Ga2AlPAs2 (Cm), (010) surface, 5.9 Å film; DFT (PBEsol); E_vac − E_VBM 5.3 eV
intermetallic Zr₂Ag (I4/mmm, no. 139); DFT (PBEsol); heat of formation -0.1 eV per atom
pyrite-type osmium diselenide, Br_Se, 1 in 16; r2SCAN meta-GGA; D(E) averaged from about 0.4 eV below to about 0.4 eV above EF 0.099 states/eV per atom
KZn₂BO₃Cl₂ (R32, no. 155), S_Cl, 1 in 8; DFT (PBEsol); total spin magnetic moment of the cell 1.001 μ_B; largest atomic spin magnetic moment 0.478 μ_B